DFT-HSE06 gives TiGe3Te8 in P2 (remark: doubtful: the cell and its end members may not have kept one structure) an energy of mixing ΔE_mix (reference states: GeTe2 and TiTe2, both in space group Pbcn) of 41.41 meV/atom.
r²SCAN+SOC gives TiGeTe4 in P21212 (remark: doubtful: it includes the strain energy of another functional's geometry) an energy of mixing ΔE_mix (reference states: GeTe2 and TiTe2, both in space group Pbcn) of 20.63 meV/atom.